First-principles data

SevenNet-l3i5 (machine-learned potential) gives a neutral Rh vacancy (site 2 of 2) in WMoRh2 (Pmm2) (vs. pure elements, 32 atoms/cell) a ΔEf of 2.4 eV.

r²SCAN+D3(BJ)-ATM gives a neutral Ir vacancy in TaIrSi (Pnma) (24-atom cell, from the pure elements) (remark: doubtful: it includes the strain energy of another functional's geometry) a ΔEf of 3.1 eV.

r²SCAN+SOC gives a neutral I vacancy in Ag2CdI4 (I-42m) (35-atom cell, from the pure elements) (remark: doubtful: it includes the strain energy of another functional's geometry) a ΔEf of 3.0 eV.

r2SCAN meta-GGA gives neutral antisite Te on the Se sublattice in SnGe3SeTe3 (Cm) (vs. pure elements, 48 atoms/cell) a ΔEf of 0.2 eV.

DFT-LDA predicts that a neutral Y vacancy in Y2Ni4AuAs3 (P-4m2) (vs. pure elements, 30 atoms/cell) (remark: doubtful: it includes the strain energy of another functional's geometry) has a ΔEf of 4.9 eV.

r²SCAN+SOC predicts that a neutral La vacancy (10-fold site) in La8Ge5Bi (I-4) (vs. pure elements, 28 atoms/cell) has a ΔEf of 2.5 eV.

DFT (PBEsol) gives a neutral Pd vacancy (site 5 of 5) in WPd12In3 (P4/mmm) (32-atom cell, from the pure elements) a ΔEf of 1.3 eV.

HSE06 hybrid DFT predicts that a neutral Bi vacancy in Ca4Bi2Sb (I-42d) (28-atom cell, from the pure elements) (remark: doubtful: it includes the strain energy of another functional's geometry) has a ΔEf of 0.2 eV.

DFT (PBEsol) predicts that a neutral Y vacancy (site 4 of 4) in Y5Ga3 (C2/m) (32-atom cell, Y-rich) has a ΔEf of 2.7 eV.

MACE-MPA-0 (machine-learned potential) gives neutral antisite S on the Se sublattice in WMo3S6Se2 (Imm2) (vs. pure elements, 24 atoms/cell) (remark: doubtful: it includes the strain energy of another functional's geometry) a ΔEf of -0.5 eV.

r²SCAN+D3(BJ) predicts that a neutral H interstitial in CdSnS2 (P4/mmm) (vs. pure elements, 32 atoms/cell) has a ΔEf of 1.2 eV.

MACE-MPA-0 (machine-learned potential) gives a neutral Pd vacancy (site 1 of 2) in MgPd3Au12 (P4/mmm) (vs. pure elements, 32 atoms/cell) a ΔEf of 0.8 eV.